First-principles data

(101) surface of α-cristobalite SiO2 with 4.9 Q³ silanols/nm², gain peak (mostly the O-H stretch of OH bonded to Si; the higher in wavenumber of 2 such) in the infrared difference spectrum (after less before, reacting groups only, field normal to the surface, 20 cm-1 line width) of the step O-SiMe3* + Al2Me6 → O-Al2Me5* + SiMe4 (earlier: SiMe3(NMe2) binds at O-H and loses NMe2 as HNMe2), A_cell = 1.6 nm² by r²SCAN+rVV10 (remark: such values missed their lab check in r2SCAN+rVV10; the product may have lower forms) -> ω_harm 3844 1/cm